Computed values

amorphous SiO2 with 4.1 OH per nm², band of the Si-O stretch of OH bonded to Si (the higher in wavenumber of 2 such; 2 modes per cell) at the reacting site after the step O-H* + SiMe3(NMe2) → O-SiMe2(NMe2)* + CH4, 1.5 nm² cell / r²SCAN+rVV10 (remark: such values missed their lab check in r2SCAN+rVV10; one small patch, and a learned potential made the glass; noisy force constants; the product may have lower forms) / intensity-weighted mean harmonic frequency: 988 cm^-1 / harmonic freq. (deuterated, H → D): 983 cm^-1
Si(001)-(2×1):H surface (termination intact outside the sites involved), band of the umbrella of SiH3 bonded to Si (one mode per cell) at the reacting site after the step Si2H6(g) → SiH3* + SiH3* (at the two atoms of one dimer (bare Si and bare C)), in-plane cell area of 2.4 nm² / PBEsol (remark: the product may have lower forms) / harmonic frequency: 805 cm^-1
Ru(0001)-(2×2)-O (hcp hollow, 1/4 ML), band of the antisymmetric C-H stretch of CH3 bonded to N (the higher in wavenumber of 2 such; 9 modes per cell) at the reacting site after the step Ti(NMe2)4 → Ti(NMe2)3* + NMe2*, in-plane cell area of 1.0 nm² / r²SCAN+rVV10 (remark: such values missed their lab check in r2SCAN+rVV10; the product may have lower forms) / intensity-weighted mean harmonic frequency: 3024 cm^-1 / anharmonicity-corrected wavenumber (Morse model): 2892 cm^-1 / harmonic freq. (deuterated, H → D): 2239 cm^-1
OH-terminated α-Al2O3(1-102) with 4.1 terminal OH nm⁻² and 4.1 bridging OH nm⁻², band of the Al-O stretch of OH bonded to Al (5 modes per cell), in-plane cell area of 1.2 nm² / PBEsol (remark: such values missed their lab check in r2SCAN+rVV10) / intensity-weighted mean harmonic frequency: 646 cm^-1
hydroxylated m-HfO2(-111) with 2.3 terminal and 2.3 bridging OH groups per nm², band of the Hf-O stretch of OH bonded to Hf (one mode per cell) at the reacting site before the step O-H* + Si(nPr)Cl3 → O-Si(nPr)Cl2* + HCl, in-plane cell area of 1.3 nm² / rev-vdW-DF2 (remark: such values missed their lab check in r2SCAN+rVV10; less sure, as it couples to atoms that were held) / harmonic frequency: 517 cm^-1
a-InGaZnO4 (6.9 OH/nm²), band of the O-H stretch of weakly hydrogen-bonded OH bonded to In and Zn (one mode per cell) at the reacting site after the step O-H* + O-SiH2(NHtBu)* → (O)2SiH2* + tBuNH2 (earlier: SiH2(NHtBu)2 binds at O-H and loses NHtBu as tBuNH2), in-plane cell area of 1.2 nm² / rev-vdW-DF2 (remark: such values missed their lab check in r2SCAN+rVV10; one small patch, and a learned potential made the glass; the product may have lower forms) / harmonic frequency: 3532 cm^-1
w-aluminum nitride, Si on the Al site complexed with B on the Al site, charge -1, C1 symmetry, local vibrational mode: the 3rd highest of 4, mostly of atoms other than the defect's Si and B, in a phonon gap / RPBE at r²SCAN's lattice (remark: its lab check passed, but had no case like this) / harmonic vibrational frequency: 593 cm^-1
Ge(111), with one H on each top Ge atom, band of the antisymmetric Mo-O stretch of O bonded to Mo (one mode per cell) at the reacting site after the step Ge-H* + MoO2Cl2 → Ge-MoO2Cl* + HCl, 1.2 nm² cell / PBEsol (remark: the product may have lower forms) / harmonic frequency: 961 cm^-1
bare β-Si3N4(0001), band of the C-C stretch of CH3 bonded to C (mixed with the N-C stretch of CH3 bonded to N; the 2nd highest in wavenumber of 3 such; 2 modes per cell) at the reacting site after the step Hf(NEtMe)4 → Hf(NEtMe)3* + NEtMe*, 1.5 nm² cell / rev-vdW-DF2 (remark: such values missed their lab check in r2SCAN+rVV10; the product may have lower forms) / intensity-weighted mean harmonic frequency: 975 cm^-1